* decomposition of surface-bound Mo(CH2CHCH2)2 to surface-bound Mo(CH2CHCH2)(CH2CHCH) and hydrogen adatom on Mo(110): RPBE//rev-vdW-DF2 (remark: this method puts whole depositions too far uphill) reaction energy (each species adsorbed separately) -0.26 eV
* gaseous WOF⁻, triplet, anion of: fluorooxotungsten: ωB97X-D3(BJ) (remark: a ground state's spin is unsure) zero-point energy 0.100 eV
* ZrC in #225, Cu(i) defect: r2SCAN meta-GGA Bader charge of Cu 0.11 e, magnetic moment of Cu 0.0 μB, relaxation volume 15.6 Å³, shortest Cu-C distance 2.06 Å, shortest Cu-Zr distance 2.31 Å
* the gas-phase reaction Hf(CH3)2Cp2 + cyclo[NHSiH2NHSiH2] → Hf(cyclo[NSiH2NHSiH2])(CH3)Cp2 + CH4, second reactant: a molecular model of a silazane ring of two Si; surface modeled: silicon nitride: r2SCAN-D4//ωB97X-D3(BJ) (remark: not checked against measurements; a structure keeps a stray imaginary mode) activation enthalpy at 298 K (from separated reactants, singlet path) 37.2 kJ/mol
* H2O/2OH defect from one additional water molecule in amorphous In-Ga-Zn-O (cation composition 4:2:3), at a site beside a void where it rests at charge 0 as two hydroxyls, with O bonded to In at 2.21 Å, In at 2.24 Å, Zn at 2.44 Å, and O bonded to In at 2.17 Å, In at 2.21 Å, Fermi level at the conduction band minimum, against water vapour: r2SCAN meta-GGA (remark: a learned potential made the glass; not checked against measurements, and a related check on crystals missed; without dispersion; one site in one model) formation energy (charge 0) -1.47 eV
* bixbyite In2O3 in Ia-3, P on In's site, C2-symmetric In site, charge +2: r2SCAN meta-GGA distance from P to O (the 2 nearest O) 1.55 Å, stretching force constant between P and O (the 2 nearest O) 26.4 eV/Å², distance from P to O (the 3rd to 4th nearest O) 1.58 Å, stretching force constant between P and O (the 3rd to 4th nearest O) 20.9 eV/Å², distance from P to O (the 5th to 6th nearest O) 2.84 Å, stretching force constant between P and O (the 5th to 6th nearest O) -1.8 eV/Å²
* amorphous HfO2 with 6.7 F per nm², ligand transfer F* + Hacac → acac* + HF, which hands acac to a top Hf atom (originally bonded to 5 F and 1 O), 1.19 nm² cell: rev-vdW-DF2//r2SCAN+rVV10 (remark: not checked against measurements; one patch of a glass that a learned potential made; the product has a lower form; the surface is metastable, as it has a lower form) reaction energy (from the separated reactants to the separated products) 0.36 eV, desorption energy of the gaseous product 0.91 eV
* Br-adsorbed Cu(100) (θ = 7.9 Br/nm², initially adsorbate-free surface), removal of one surface atom as CuBr2(g), lateral cell area of 1.01 nm²: rev-vdW-DF2//r2SCAN+rVV10 (remark: not checked against measurements; an upper bound) removal energy (at the easiest site found, with any ligands taken from the surface) 3.43 eV
* (2×1) reconstruction of clean Si(001), band of the wag of AsH2 bonded to Si (one mode per cell) at the reacting site after the step AsH3(g) → AsH2* + H* (at the two atoms of one dimer (bare Si and bare Si)), lateral cell size 2.4 nm²: GGA-PBEsol (remark: not checked against measurements; the product may have lower forms; rough, from few k-points) infrared intensity (per cell, summed over both in-plane directions) 45 km/mol
* a 6-atom Cu cluster on Ta(110), lowest form found, unreacted with the surface: RPBE (remark: the same calculation in r2SCAN+rVV10 missed its lab check) binding energy per atom against isolated adatoms (positive if bound) 0.04 eV, energy to detach one atom as an isolated adatom 0.10 eV, energy per atom relative to the bulk metal -0.26 eV, binding energy per atom against free atoms (positive if bound) 3.30 eV, energy to split into adsorbed clusters of 4 and 2 atoms 0.01 eV, energy to split into adsorbed clusters of 3 and 3 atoms 0.00 eV
* [Cu(C3H4N2)(H2O)5]²⁺ in aqueous solution, octahedral, doublet, ligand bound by 1 ring N, protonated at ring N; ligand, in any protonation state: pyrazole: B3LYP-D4/C-PCM with 12 explicit outer waters mean bond length from Cu to the ligand's ring N 1.984 Å, mean bond length from Cu to water 2.198 Å, number of hydrogen bonds donated to the outer waters 10, number of hydrogen bonds accepted from the outer waters 4
* elementary step *TiF2 → *TiF + *F on the Si/Ti-terminated (131) facet of TiSi2 (C54 structure, a < b < c): RPBE//rev-vdW-DF2 (remark: the saddle has no imaginary mode on a rigid slab; the surface itself rearranges) activation barrier from the adsorbed reactant 1.21 eV
* indium gallium oxide (amorphous, 3 In per 1 Ga), O atom (bonded to 3 In and 1 Ga; 3.20 Å from the defect) at an O vacancy (charge 0; the missing O was bonded to 3 In and 1 Ga; nearest metals Ga at 1.5 Å, In at 1.8 Å, In at 2.4 Å, In at 3.3 Å and Ga at 3.3 Å): r2SCAN meta-GGA (remark: not checked against measurements; a learned potential made the glass; with the core hole its sign may differ) initial-state O 1s binding-energy shift (relative to its element's mean in the defect-free film) -0.07 eV, initial-state O 1s binding-energy shift (relative to the same atom without the defect) -0.09 eV
* ordered PtCd0.5Zn0.5 in #123: LAK (remark: not checked against measurements) ballistic conductance per area (across the (001) plane) 0.727 ×10¹⁵ S/m², ballistic conductance per area (across the (100) plane) 0.651 ×10¹⁵ S/m², ballistic conductance per area (across the (110) plane) 0.593 ×10¹⁵ S/m², ballistic conductance per area (across the (101) plane) 0.636 ×10¹⁵ S/m², ballistic conductance per area (across the (111) plane) 0.613 ×10¹⁵ S/m², ballistic conductance per area (mean over all planes) 0.651 ×10¹⁵ S/m²
* NbSiAs in #129, r2SCAN-relaxed structure: LAK + Boltzmann transport with a constant relaxation time (remark: the same calculation in r2SCAN missed its lab check on Hall coefficients for a constant mean free path; the mean Hall coefficient's sign depends on the scattering that is assumed) ordinary weak-field Hall coefficient at 295 K (negative if electron-like) (field along a) -12.2 ×10⁻¹⁰ m³/C, ordinary weak-field Hall coefficient at 295 K (negative if electron-like) (field along c) -13.0 ×10⁻¹⁰ m³/C, ordinary weak-field Hall coefficient at 295 K (negative if electron-like) (averaged over directions) -12.5 ×10⁻¹⁰ m³/C
* the reaction NH3* + O* → NH2* + OH* on Mo/N-terminated β-Mo2N(001): RPBE//rev-vdW-DF2 (remark: the program warned about an electronic state; a lower minimum lies just before the saddle) activation barrier from the separately adsorbed reactants 0.22 eV
* fluorinated α-Al2O3 (0001) surface with an F coverage of 15.3 nm⁻², reaction Al* + 3 F* + HCl(g) → Al vacancy + AlF2Cl(g) + HF(g) at a top Al atom (originally bonded to 3 O and 3 F), lateral cell area of 1.37 nm²: HSE06-D3(BJ)//r2SCAN+rVV10 (remark: r2SCAN+rVV10 missed its lab check on which materials etch) overall reaction energy per atom removed 4.76 eV
* V_O defect in amorphous In-Ga oxide, In/Ga = 2/1: r2SCAN meta-GGA (remark: a learned potential made the glass; not checked against measurements) standard deviation over samples of the long-range migration barrier from the deepest site (charge +2) 0.22 eV
* CO on CoAl(110) with mixed Al/Co termination, simulation cell of 0.91 nm² in the surface plane: optB88-vdW//rev-vdW-DF2 (remark: not checked against measurements; the program warned about an electronic state) mean adsorption energy per adsorbate (negative if bound) (4.4 per nm²) -2.23 eV
* O interstitial defect in amorphous InGaZnO4, cooling rate = 3 K/ps, charge 0, as a peroxide ion, with O bonded to Ga at 1.98 Å, In at 2.39 Å, In at 2.48 Å, and O bonded to Zn at 2.09 Å, Zn at 2.12 Å, Ga at 2.13 Å: r2SCAN meta-GGA (remark: a learned potential made the glass) O-O bond length 1.486 Å, highest harmonic wavenumber of the defect's atoms, with the host held 866 cm-1, mean Bader charge of that O -0.72 e
* OH-terminated a-WO3 (4.1 OH/nm²) as a model for tungsten native oxide, reaction O-H* + MoCl5 → O-MoCl4* + HCl at a full inhibitor layer of (dimethylamino)trimethylsilane (bound by SiMe3(NMe2) + H* → SiC3H9* + C2H7N; 2.7 per nm²), less one molecule per cell,, lateral cell area: 1.46 nm²: optB88-vdW//r2SCAN+rVV10 (remark: not checked against measurements; from a constrained structure, not a true saddle; may be too low, as electrons probably enter the slab's coarsely sampled conduction band; one patch of a glass that a learned potential made) transition-state energy (relative to the separated reactants) 0.51 eV, activation barrier (from the adsorbed state) 1.51 eV, shift of the transition-state energy by the inhibitor (inhibited less uninhibited surface, each at its best site) 0.89 eV
* gaseous SOCl, name: chlorooxosulfur: PBE0-D3(BJ)//ωB97X-D3(BJ) (remark: not checked against measurements) vertical ionization energy 9.86 eV, adiabatic ionization energy 9.65 eV, vertical electron affinity 1.38 eV
* interstitial C near the interface of SiO2 on the polar faces of 4H-SiC, 0.7 Å into the 4H-SiC from interface 2, the C face, (000-1), of 4H-SiC against SiO2, bonded to 1 C + 3 Si at charge +2, bonded to 1 C + 1 H + 2 Si at charge -2: r2SCAN meta-GGA (remark: one site in one model; shallow levels aren't counted; the defect moves or rebonds away from this site; its depth differs with its charge) stable charge with the Fermi level at the VBM of 4H-SiC 2 e, stable charge with the Fermi level at the CBM of 4H-SiC -1 e
* antipolar Pbca-ZrO2 with 6.25% of the host cations replaced by yttrium and 1.56% of the oxygen sites left vacant to compensate, unstressed, disorder represented by a single Zr30Y2O63 quasirandom cell: GGA-PBEsol shortest edge of the pseudocubic cell 5.039 Å, middle edge of the pseudocubic cell 5.100 Å, longest edge of the pseudocubic cell 5.258 Å
* non-crystalline In–Ga–Zn oxide with [In]:[Ga]:[Zn] = 1:1:4, O vacancy holding one H (charge +1): r2SCAN meta-GGA (remark: not checked against measurements; a learned potential made the glass; without the cell's charged background, about 0.2 eV higher per unit of positive charge; with the core hole its sign may differ; some sites include a lasting rearrangement of the glass) initial-state O 1s binding-energy shift (averaged over the O within 4 Å of the defect, relative to the same atoms without it, mean over 12 sites) 0.13 eV, initial-state O 1s binding-energy shift (averaged over the O within 4 Å of the defect, relative to the same atoms without it, lowest of 12 sites) 0.03 eV, initial-state O 1s binding-energy shift (averaged over the O within 4 Å of the defect, relative to the same atoms without it, highest of 12 sites) 0.24 eV
* the gas-phase dissociative electron attachment e⁻ + AlOI → AlI + O⁻: B2GP-PLYP-D3(BJ)//ωB97X-D3(BJ) (remark: not checked against measurements) thermochemical threshold energy at 0 K 3.11 eV
* gallium zinc oxide (amorphous, 1 Ga per 5 Zn), O atom (bonded to 1 Ga and 2 Zn; 2.85 Å from the defect) at interstitial H (charge +1; as a hydroxyl; nearest metals Zn at 2.4 Å, Zn at 2.5 Å, Zn at 2.5 Å, Zn at 2.6 Å and Zn at 2.6 Å): LAK on r2SCAN geometries (remark: such values missed their lab check; a learned potential made the glass) quadrupole coupling C_Q of ¹⁷O 4.20 MHz
* gaseous Ni(CO)2(NMe3), name: dicarbonyl(trimethylamine)nickel: B2GP-PLYP-D3(BJ)//ωB97X-D3(BJ) (remark: not checked against measurements; the double hybrid and the other functionals disagree; spin-contaminated; more diffuse functions might bind the anion more; the ion is at best metastable; a dipole-bound anion wouldn't show in this basis) adiabatic electron affinity -2.05 eV
* clean RuAl(110), Cl atom (bonded to Al and 2 Ru of the surface; one of 3 alike) of reacted Si2Cl6 (split into Cl3Si2 (on Ru) and 3 × Cl (on Al and Ru)), 1.00 nm⁻² coverage: r2SCAN ΔSCF on r2SCAN+rVV10 geometries (remark: not checked against measurements; other products may be lower) core-level Cl 2p3/2 binding-energy shift (relative to Cl bonded to Si in gaseous Si2Cl6, after adding the adsorbate-free surface's work function) -2.72 eV, initial-state part of the Cl 2p3/2 shift (relative to Cl bonded to Si in gaseous Si2Cl6, after adding the adsorbate-free surface's work function) 0.32 eV, final-state (screening) part of the Cl 2p3/2 shift (relative to Cl bonded to Si in gaseous Si2Cl6, after adding the adsorbate-free surface's work function) -3.04 eV
* polar orthorhombic (Pca21) Hf0.5Zr0.5O2 with Be on 6.25% of the cation sites and compensating vacancies on 3.12% of the O sites, fully relaxed (zero stress), one Hf15Zr15Be2O62 SQS realization, single ferroelectric domain, Voigt axes 1 ∥ long lattice vector and 3 ∥ P counted from fluorite: r2SCAN meta-GGA (remark: not checked against measurements) piezoelectric constant e33 -0.58 C/m², piezoelectric constant e31 -1.16 C/m², piezoelectric constant e32 -1.00 C/m², piezoelectric constant e15 -0.05 C/m², piezoelectric constant e24 0.73 C/m²
* an adatom of Si on free-standing monolayer 2H-MoTe2: r2SCAN+rVV10 with spin–orbit coupling (remark: the same atoms are lower as another defect; such values missed their lab check) transition level above valence band (+2/+1) -0.04 eV, transition level below conduction band (+2/+1) 1.08 eV, transition level relative to the vacuum level (+2/+1) -4.99 eV, transition level above valence band (+1/0) 0.45 eV, transition level below conduction band (+1/0) 0.59 eV, transition level relative to the vacuum level (+1/0) -4.50 eV
* NiAs-type RhTe: RPBE lattice constant a 4.089 Å, lattice constant c 5.740 Å [measured: a = 3.99 Å (NiAs type)]